{"formula": "Ti2Nb2VN5", "sg": "R3m", "xc": "LDA", "near-Fermi-level density of states (DOS, window half-width ≈ 0.2 eV) [states/eV per atom]": 0.475}